Computed values

| crystal | system | method | remark | D(E) averaged from about 0.2 eV below to about 0.2 eV above EF [states/eV per atom] |
|---|---|---|---|---|
| Ru2Rh2NiAl5 | (110)-cut slab, about 8 Å thick, with Pt for the outermost Ru | vdW-DF3-opt1 | doubtful | 0.372 |